Computed values

When YHfRh (#129) is calculated with r2SCAN+rVV10, the bulk modulus K is 100 GPa.
When the (0001) facet of chromium aluminum carbide MAX phase (#194) (no spin) is calculated with DFT (PBEsol), the specific surface energy is 2.59 J m⁻².
We ran DFT (r2SCAN) on Ruddlesden-Popper barium orthostannate (#139) and found that its lattice thermal conductivity along the a axis at 300 K from the Boltzmann transport equation with r2SCAN is 6.66 W m-1 K-1, its r2SCAN lattice thermal conductivity κ_L in the b direction at 300 K from the phonon Boltzmann equation is 6.66 W m-1 K-1, its κ_L along c at 300 K (r2SCAN-BTE) is 5.01 W m-1 K-1, its phonon MFP at 50% of cumulative κ_L at 300 K from the Boltzmann transport equation with r2SCAN is 44.7 nm, its isotopically pure average lattice thermal conductivity at 300 K (r2SCAN, BTE) is 6.14 W m-1 K-1 and its 4ph scattering rate Γ_4ph normalised by the total rate for heat-carrying modes at 300 K (BTE with r2SCAN force constants) is 8.4 %.
We ran harmonic phonons in HSE06 (with PBEsol+U's Born charges) on orthorhombic CaVO3 (Pnma) and found that its HSE06 mean phonon frequency ⟨ω⟩ is 355 cm^-1, its E_ZPE from HSE06 phonons is 66.0 meV per atom, its HSE06 frequency of the lowest cell-doubling zone-boundary mode (imaginary modes shown as negative) is 88 cm^-1, its maximum phonon frequency (HSE06) is 840 cm^-1, its per-axis RMS thermal displacement of O atoms at 0 K from HSE06 is 0.0559 Å and its ⟨F⟩_O (HSE06) is 199 N/m.
When ScCu6Si2 (P4/mmm) is calculated with Meep, on r2SCAN, the extinction ratio of the wire grid at 193 nm is 17.2 dB and the wire-grid transmission for the passed polarisation at 193 nm is 28 %.
When LaRhSe3 (#62) is calculated with r2SCAN+rVV10, the D_calc is 7.23 g/cm3, the energy relative to competing phases is -3 meV per atom and the cohesive energy is 5.07 eV per atom.
We ran DFT (r2SCAN) on La2Pt3Ge (#25) and found that its D_calc is 11.43 g/cm3, its energy relative to competing phases is 29 meV per atom, its cohesive energy is 5.95 eV per atom and its Fermi-level density of states is 0.49 per eV per atom.
When Ga3SiCN3 (#156) is calculated with DFT (r2SCAN), the formation energy from the elements is -0.55 eV per atom.